First-principles data

Within ωB97M-V//ωB97X-D3(BJ), gaseous InF2(thf) (name: difluoro(tetrahydrofuran)indium) (remark: not checked against measurements) is found to have an IP_ad of 7.23 eV. Within ωB97M-V//r2SCAN+rVV10, the reaction O-H* + HfCp(NMe2)3 → O-Hf(C5H5)(NMe2)2* + HNMe2 (HfCp(NMe2)3 = (cyclopentadienyl)tris(dimethylamido)hafnium) at a full inhibitor layer of butyltrihydroxysilane (bound by Si(nBu)(OH)3 + H* → SiC4H11O2* + H2O; 2.8 per nm²) on OH-terminated amorphous SiO₂ (4.1 OH nm⁻²) (1.45 nm² cell) (remark: not checked against measurements; an unconfirmed saddle; one patch of a glass that a learned potential made; the slab has a lower form) is found to have an E_TS − E(separated reactants) of -0.14 eV, a surface reaction barrier starting from the adsorbed state of 0.99 eV and an increase in TS energy caused by the inhibitor, relative to the uninhibited surface, each at its best site of 1.57 eV. Within ωB97M-V//ωB97X-D3(BJ), the dissociation of RuI(CO)₃ into Ru(CO)₃ and I in the gas phase (remark: not checked against measurements) is found to have a 0 K bond dissociation energy of 2.58 eV. t-phase HfO₂ (space group P42/nmc) with 3.12 cation% C (stress-free, one quasi-random Hf31CO64 cell) was studied in PBEsol (remark: not checked against measurements; the tetragonal cell is distorted, and is tetragonal only on average), where its shortest lattice parameter of the pseudocubic cell equals 5.045 Å, its length of the middle pseudocubic axis equals 5.078 Å and its longest pseudocubic lattice parameter equals 5.184 Å. B on Ga's site next to P on N's site in wurtzite GaN (P63mc) (in its lowest form at each charge) was studied in DD-r2SCAN (remark: not checked against measurements), where its relaxation volume of the defect with charge 0 equals 1.6 Å^3, its dE_f/dε for biaxial strain in the (001) plane, tension positive, q = 0 equals -33 meV/%, its strain sensitivity of the defect formation energy under [100] uniaxial tensile stress, signed minimum over orientations (q = 0) equals -28 meV/% and its maximum ∂E_form/∂ε over orientations, uniaxial tension along [100] with lateral relaxation, charge state 0 equals 23 meV/%. the gas-phase dissociation Mo(PhEt) → Mo + PhEt (PhEt: ethylbenzene) was studied in r2SCAN-D4//ωB97X-D3(BJ) (remark: not checked against measurements), where its 0 K bond dissociation energy equals 0.73 eV. P42/nmc tetragonal ZrO₂, Lu on 6.25% of cation sites, compensating O vacancies on 1.56% of O sites (clamped to the polar phase's (001) plane at -2% biaxial strain, in its own lowest orientation, one quasi-random Zr30Lu2O63 cell) was studied in r2SCAN+rVV10, where its average Bader charge of Lu equals 2.23 e, its average Bader charge of Zr equals 2.69 e and its average Bader charge of O equals -1.35 e. the loss of CH from C₄H₂ to give CHCC in the gas phase (parent molecule: butadiyne) was studied in CCSD(T)//ωB97X-D3(BJ) (remark: not checked against measurements), where its 0 K bond dissociation energy equals 8.73 eV. An O atom (in C5MoO5; bonded to C, and to Co of the surface; one of 2 alike) of reacted Mo(CO)6 (split into C5MoO5 (on Co) and CO (on Co)) on pristine Co(0001) (coverage 1.19 per nm²) was studied in r2SCAN+rVV10 (remark: other products may be lower), where its d_O-C equals 1.21 Å, its adsorbate–surface O–Co bond length equals 2.10 Å and its vertical distance above the highest heavy atom of the adsorbate-free surface equals 2.1 Å. Within r2SCAN, Cl segregated to the coincidence interface between Mo(110) and Ru(0001) (one solute atom per 1.05 nm², matched at 15:16 surface cells, rotated by 24.7°, Ru strained by 3% and 0.9%) (remark: not checked against measurements; an idealized interface, with no sites tried inside the Ru) is found to have an energy change on moving the solute from a substitutional site in bulk molybdenum to the ruthenium fracture surface (negative if bound) of -5.90 eV. Mg and Zr co-doped wurtzite AlN (8.33% and 8.33% of cation sites, respectively) ((0001) film at +3% biaxial strain, one quasi-random Al40Mg4Zr4N48 cell) was studied in r2SCAN+rVV10, where its cell volume normalised by the number of cation sites equals 22.56 Å^3, its lattice constant ratio (c/a) equals 1.491, its mean wurtzite u value equals 0.3983 and its mean in-plane stress (tensile positive) equals 10.6 GPa. Within r2SCAN+rVV10, the etch step *Zn + *OH + HF(g) → *Zn-F + H2O(g) (HF turning OH into H2O, with its F going to Zn; once the site has reacted with 1 HF) on bare amorphous InGaZnO4 (1.16 nm² cell) (remark: one patch of a glass that a learned potential made; the saddle may be that of another motion) is found to have a zero-point correction to the activation barrier (from an intermediate) of 0.05 eV and a zero-point energy correction to the transition-state energy, relative to the separated reactants of 0.08 eV.